Calculated properties

| Compound | Space group | Theory | Mean atomic volume [Å3/atom] |
|---|---|---|---|
| B2 Ge1 Mg1 N4 | No. 121 | rev-vdW-DF2 | 9 |